Simulation summary

Formula, System, Method, Remark, Result
A-type lanthanum sesquioxide, "Y at the La position neighboring interstitial O, charge 0, at a 6-fold site of O, C1 symmetry, local vibrational mode: the only one, mainly a stretch of O-O", r²SCAN, "its lab check passed, but had no case like this", harmonic wavenumber shift Δν on substituting ¹⁸O for ¹⁶O at the defect's oxygen site -26.2 cm⁻¹; isotopic shift in harmonic frequency on substituting ¹⁸O for ¹⁶O at a site 1.46 Å from the defect's O -25.8 cm⁻¹
ZnO (zinc monoxide), "Cu at the Zn position neighboring Si at the Zn position, charge +2, C1 symmetry, local vibrational mode: the highest of 4, mainly a stretch of O-Si", r²SCAN, "its lab check passed, but had no case like this", harmonic vibrational frequency shift on substituting ³⁰Si for the defect's ²⁸Si -12.5 cm⁻¹; Δω_harm (¹⁶O → ¹⁸O at an O site 1.64 Å from the defect Si) -24.7 cm⁻¹
InP (indium monophosphide), "O at the P position neighboring an In vacancy, charge -2, C3v symmetry, local vibrational mode: the highest of 2, 2-fold degenerate", r²SCAN, the cell may be too small, harmonic wavenumber shift Δν on substituting ¹⁸O for ¹⁶O at the defect's oxygen site -21.6 cm⁻¹
GaN (gallium mononitride), "Si at the Ga position neighboring the F interstitial, charge 0, Cs symmetry, local vibrational mode: the 4th highest of 10 found about its light atoms, mostly of atoms other than the defect's Si and F", r²SCAN, further local modes may be missing; may lie within the host's longitudinal optical band, harmonic vibrational frequency shift on substituting ³⁰Si for the defect's ²⁸Si -1.1 cm⁻¹